[r²SCAN+rVV10] GaSb in R3̄m: density = 5.58 g/cm³, cohesive energy = 2.77 eV/atom, states at Fermi level = 0.392 per eV per atom [lab value: GaSb (zincblende, F-43m): density 5610 kg/m³ (298 K), cohesive energy 3 eV per atom]
[r²SCAN+rVV10] SnMo₂O₇ in Cmmm (remark: the magnetic order is undecided): largest atomic moment = 0.05 μB, magnetisation = 0.02 T, size of the spin polarisation at Fermi level = 8 %, lead of parallel spins over the best other order = 0.0 meV per magnetic atom